Calculated properties

FeB-type TiSi (space group Pnma), (110) surface, 9.5 Å film
functional: MGGAC
work function Φ: 4.13 eV

SrIr$_2$Zn (space group R$\bar{3}$m), neutral Ir vacancy, 32-atom cell, from the pure elements
functional: PET-MAD-S 1.6 (machine-learned potential)
formation enthalpy: 0.82 eV

SiBiTe$_3$ (space group P$\bar{3}$1m)
functional: HSE06+D3(BJ)
electron effective mass m*: 0.20 m₀

Ba$_6$Sr$_2$Pd (space group Fm$\bar{3}$m), (111) facet, 21.6 Å film
functional: DFT-r2SCAN
average nearest-neighbor distance: 3.433 Å
height difference between the highest and lowest nuclei in the film: 18.34 Å
min. internuclear distance: 3.090 Å

HfPdSi2 (space group Pmc21), (010) surface, 20.9 Å film
functional: DFT (LDA)
work function Φ: 3.16 eV

Pt$_4$Zn$_3$Al (space group Fmmm)
functional: DFT-r2SCAN
electronic density of states near the Fermi level (within about 0.4 eV): 0.214 states/eV per atom

Mg$_3$Sn$_5$O$_8$ (space group Cmm2), two-dimensional (2D) nanosheet, 2 layers
functional: r²SCAN+D3(BJ)
calculated bandgap energy: 1.47 eV

VSn (space group I4/mmm), (001) surface, 7.4 Å film
functional: DFT-PBEsol
remark: doubtful
electronic density of states near the Fermi level (within about 0.2 eV): 0.828 states/eV per atom

Ti$_3$Ru (space group Immm)
functional: DFT-r2SCAN
volume per atom: 15.7 Å³ per atom

ordered Mg$_{0.125}$Cd$_{0.25}$Zn$_{0.625}$O (space group Pm), neutral Cd-on-Zn antisite (site 5 of 5), 32-atom cell, from the pure elements
functional: DFT-HSE06
remark: doubtful: it includes the strain energy of another functional's geometry
formation enthalpy: 1.20 eV

ZrRuIn (space group Cmcm), (010) facet, 11.8 Å film
functional: DFT-PBEsol
work function Φ: 3.96 eV

V$_2$Pd (space group Fd$\bar{3}$m), neutral vanadium-on-Pd antisite, 24-atom cell
functional: N12
electronic density of states near the Fermi level (within about 0.4 eV): 0.986 states/eV per atom